At the HSE06 level, Ti(i) in Si (charge +1, spin 3/2, about Td symmetry, nucleus: Si with 4 Si at 2.33 to 2.42 Å and 1 Ti at 2.47 Å, 2.47 Å from the atom with the most spin, mean of 4 alike) (remark: the isotropic part lacks core polarization) shows a Si-29 contact hyperfine constant of 9.54 MHz and an anisotropic part b of the silicon-29 hyperfine interaction (where A∥ = a + 2b) of -1.00 MHz.